HSE06 (relaxed in HSE06) + transition-state theory with r2SCAN prefactors run on V_O defect in amorphous Ga-Zn oxide, Ga/Zn = 2/1, sample #8, 168 atoms (remark: a learned potential made the glass; not checked against measurements; the highest saddle's energy is only estimated; corrected for the glass's own relaxation) finished: log₁₀ D_eff (cm² s⁻¹) at 100 °C, accounting for trapping in charge state 0, with the Fermi level at the conduction-band minimum = -35.2, log₁₀ D_eff (cm² s⁻¹) at 200 °C, accounting for trapping in charge state 0, with the Fermi level at the conduction-band minimum = -28.0, log₁₀ D_eff (cm² s⁻¹) at 300 °C, accounting for trapping in charge state 0, with the Fermi level at the conduction-band minimum = -23.3, log₁₀ D_eff (cm² s⁻¹) at 400 °C, accounting for trapping in charge state 0, with the Fermi level at the conduction-band minimum = -20.0
DD-PBE0 + transition-state theory with r2SCAN prefactors run on H at an interstitial site in low-density amorphous InGaZnO4, ρ = 5.24 g cm⁻³, sample #3, 168 atoms (remark: a learned potential made the glass; the activation energy is too high, to judge by measurements) finished: log₁₀ D_eff (cm² s⁻¹) at 100 °C, accounting for trapping in charge state -1, with the Fermi level at the conduction-band minimum = -26.3, log₁₀ D_eff (cm² s⁻¹) at 200 °C, accounting for trapping in charge state -1, with the Fermi level at the conduction-band minimum = -21.1, log₁₀ D_eff (cm² s⁻¹) at 300 °C, accounting for trapping in charge state -1, with the Fermi level at the conduction-band minimum = -17.7, log₁₀ D_eff (cm² s⁻¹) at 400 °C, accounting for trapping in charge state -1, with the Fermi level at the conduction-band minimum = -15.2
HISS + transition-state theory with r2SCAN prefactors run on interstitial H in amorphous In-Ga oxide (In:Ga = 1:5), mean over samples (remark: a learned potential made the glass; the activation energy is too high, to judge by measurements) finished: log₁₀ D_eff (cm² s⁻¹) at 100 °C, accounting for trapping in charge state -1, with the Fermi level at the conduction-band minimum = -22.3, log₁₀ D_eff (cm² s⁻¹) at 200 °C, accounting for trapping in charge state -1, with the Fermi level at the conduction-band minimum = -17.8, log₁₀ D_eff (cm² s⁻¹) at 300 °C, accounting for trapping in charge state -1, with the Fermi level at the conduction-band minimum = -14.8, log₁₀ D_eff (cm² s⁻¹) at 400 °C, accounting for trapping in charge state -1, with the Fermi level at the conduction-band minimum = -12.8
HSE06 (relaxed in HSE06) + transition-state theory with r2SCAN prefactors run on missing oxygen atom in amorphous In-Ga-Zn oxide with In, Ga and Zn in the atomic ratio 1:3:2, sample #5, 168 atoms (remark: a learned potential made the glass; not checked against measurements) finished: log₁₀ D_eff (cm² s⁻¹) at 100 °C, accounting for trapping in charge state 0, with the Fermi level at the conduction-band minimum = -28.1, log₁₀ D_eff (cm² s⁻¹) at 200 °C, accounting for trapping in charge state 0, with the Fermi level at the conduction-band minimum = -22.2, log₁₀ D_eff (cm² s⁻¹) at 300 °C, accounting for trapping in charge state 0, with the Fermi level at the conduction-band minimum = -18.4, log₁₀ D_eff (cm² s⁻¹) at 400 °C, accounting for trapping in charge state 0, with the Fermi level at the conduction-band minimum = -15.7